Calculated properties

| compound | symmetry | case | method | remark | result |
|---|---|---|---|---|---|
| ZrO2 with the monoclinic P21/c structure and dual cation substitution by Sc (12.5%) and W (6.25%) | - | fully relaxed, single Zr26Sc4W2O64 SQS | LDA | not checked against measurements | tr(ε∞)/3 5.44 |
| adsorbed Ti cluster of size n = 4 on Ag(111) | - | adsorbed without reacting with the surface | PBEsol | the same calculation in r2SCAN+rVV10 missed its lab check | E(heaped or upright) − E(flat-lying) 0.47 eV |
| pristine Mo(110) slab | - | band of the antisymmetric deformation of CH3 bonded to Mo and Si (the higher in wavenumber of 2 such; 2 modes per cell) at the reacting site before the step Cl* + SiMe3* → SiMe3Cl (earlier: SiMe3Cl dissociates at its bond to Cl), slab model with a cell area of 1.1 nm² | PBEsol | not checked against measurements | IR intensity per cell from the dynamic dipole normal to the surface 0.3 km/mol |
| alpha-Al2O3 | R-3c | Ni on Al's site, charge -1, spin 1, about C3 symmetry, nucleus: O with 4 Al at 1.83 to 2.01 Å, 4.2 Å from the atom with the most spin, mean of 3 alike | r2SCAN on HSE06 geometries | in a test radical the isotropic part was over 25% off the all-electron value | ¹⁷O Fermi contact term -1.25 MHz; anisotropic part b of the ¹⁷O hyperfine interaction (A∥ = a_iso + 2b) -0.31 MHz |
| B1 MgO | - | defect pair of Sc substituting for Mg and B substituting for Mg, charge state 0 | r²SCAN | such values missed their lab check, which had only other elements | initial-state Mg 2p core-level shift ΔEB with respect to the perfect crystal for the atom at 2.3 Å from the defect centre 0.43 eV; initial-state Mg 2p core-level shift ΔEB with respect to the perfect crystal for the atom at 2.4 Å from the defect centre 0.43 eV; initial-state Mg 2p core-level shift ΔEB with respect to the perfect crystal for the atom at 3.1 Å from the defect centre -0.01 eV; initial-state Mg 2p core-level shift ΔEB with respect to the perfect crystal for the atom at 3.5 Å from the defect centre -0.57 eV; initial-state Mg 2p core-level shift ΔEB with respect to the perfect crystal for the atom at 3.6 Å from the defect centre 0.11 eV; initial-state Mg 2p core-level binding-energy shift relative to the perfect crystal (single atom 3.7 Å from the defect center, lower value of the 2 inequivalent sites at that distance) -0.57 eV |
| wurtzite GaN with Mg on 16.7% of the cation sites and Zr on 16.7% of the cation sites | - | (0001) film at +2% biaxial strain, one quasi-random Ga32Mg8Zr8N48 cell, uniform polarization reversal through the layered hexagonal structure | LDA | the same calculation in r2SCAN+rVV10 missed its lab check; real films switch at far lower fields | Ec,int from the path's maximum slope, forward direction 20.3 MV/cm; intrinsic Ec from the steepest slope of the path (backward) 20.3 MV/cm |
| α-cristobalite SiO2(101) with 4.9 single silanols per nm² | - | band of the Si-O stretch of OH bonded to Si (mixed with the motion of the slab's own bonds; the lower in wavenumber of 2 such; one mode per cell) at the reacting site before the step O-HfCl3* + MeNH2 → O-HfCl2(NHMe)* + HCl (earlier: HfCl4 binds at O-H and loses Cl as HCl), 1.6 nm² cell | rev-vdW-DF2 | such values missed their lab check in r2SCAN+rVV10 | harmonic wavenumber 903 cm^-1 |
| a free-standing (-111) film of 6 cation layers cut from monoclinic (P21/c) ZrO2 | - | with 2 H2O taken up on each face, doped with 2 La for Zr and 1 O vacancy per 44 Å² cell, dopants in the outermost cation layer | LDA on r2SCAN+rVV10 geometries | not checked against measurements; includes a lasting rearrangement of the host; sensitive to the arrangement of H | change in vacuum-level discontinuity on dopant incorporation (surface near the dopants minus remote surface) -0.29 eV |
| aqueous Ga(OH)2(H2O)-PH2 + HF reaction (Ga–P cleavage, GaP cluster model) | - | no additional explicit H2O molecules, 1 mol/L etchant, path in which the incoming group first binds to the metal | r2SCAN-D4/SMD//B3LYP-D4 | this method missed its lab check; in ωB97M-V/SMD it lies below a neighboring minimum, so is no barrier from that side; includes the metal's uptake of water; the metal may hold too few waters | Gibbs free energy change from the isolated reactants to transition state 3 (gallium–phosphorus bond scission) at 25 °C -33.5 kJ mol⁻¹ |
| amorphous indium gallium zinc oxide with an atomic ratio of In:Ga:Zn = 2:1:3 | - | O atom (bonded to 1 In, 1 Ga and 1 Zn; 3.30 Å from the defect) at interstitial H (charge -1; as a hydroxyl; nearest metals Zn at 2.5 Å, Zn at 2.6 Å, Zn at 2.6 Å, Ga at 2.7 Å and In at 2.7 Å) | r²SCAN | not checked against measurements; a learned potential made the glass; it may ionize in a larger cell; metals trap two of the electrons, and in HSE06 such forms are almost never as stable as charge +1; without the cell's charged background, about 0.2 eV higher per unit of positive charge; with the core hole its sign may differ | initial-state chemical shift of the O 1s binding energy from its mean in the defect-free film 0.10 eV; change in the atom's initial-state O 1s binding energy on introducing the defect 0.05 eV |
| Al3Y | #194 | Cl interstitial defect | PBEsol | not checked against measurements | defect formation energy relative to the lowest-energy Cl site at the Al-rich limit where a native defect becomes spontaneous 0.53 eV |
| wurtzite GaN | - | defect pair of As substituting for N and As substituting for N, charge +1, spin 1/2, about Cs symmetry, nucleus: Ga with 4 N at 1.95 to 1.96 Å, 3.31 Å from the atom with the most spin, mean of 2 alike | DD-PBE0 on HSE06 geometries | the isotropic part lacks core polarization | ⁶⁹Ga isotropic hyperfine coupling -6.85 MHz; axial hyperfine coupling constant b of ⁶⁹Ga (with A∥ = a + 2b) 0.85 MHz |
| SiO2 glass with six Si atoms per OH group (represented by Si36O75H6) | - | reaction Si-O + CH3OH → Si-OCH3 + H-O of one molecule with one Si-O bond, one representative site, d(Si–O) = 1.64 Å, ∠Si–O–Si = 132°, attacked Si bound to 4 O, leaving O to 2 Si | r2SCAN+rVV10 | barely checked against measurements; the glass is a bond-switching model; probably about 0.2 eV too low, to judge by coupled cluster on molecules; leaves out any barrier to the bond's final parting | barrier to reaction from the molecule's energetically most favourable state beside the bond 1.99 eV |
| Si–N bond cleavage by aqueous H2PO4⁻ in the silicon nitride cluster model SiH(OH)2-NHSiH3 | - | 3 additional explicit H₂O, etchant at 1 mol L⁻¹, associative reaction path | ωB97M-V/C-PCM//B3LYP-D4 | this method missed its lab check; ωB97M-V's Si-N barriers are far below those from measured etch rates | activation free energy at 25 °C (largest rise from the reactants or any earlier minimum) 59.7 kJ mol⁻¹; common logarithm of the transition-state theory (TST) rate per bond per second in 1 molar etchant at 25 °C 2.3 |
| Mo/o-HfO2/Mo stack in short circuit ((001)-oriented Pca2_1 film, (110)-oriented metal) | - | 8 cation planes thick, bcc Mo strained to fit the film, abrupt single-domain model, polarization counted from cubic fluorite, with 1 O removed for each outermost cation at its top interface, at the top electrode | PBEsol with a finer k-mesh on r2SCAN+rVV10 geometries | the same calculation in r2SCAN+rVV10 missed its lab check; includes any change in the interface's bonding | ΔφBn on switching P from pointing toward the electrode to pointing away from it 0.92 eV |
| AlN(10-10) surface with each top-layer Al capped by one NH2 and each top-layer N by one H | - | band of the Al-N stretch of NH2 bonded to Al (one mode per cell), slab model with a cell area of 0.9 nm² | r2SCAN+rVV10 | - | harmonic wavenumber 766 cm^-1 |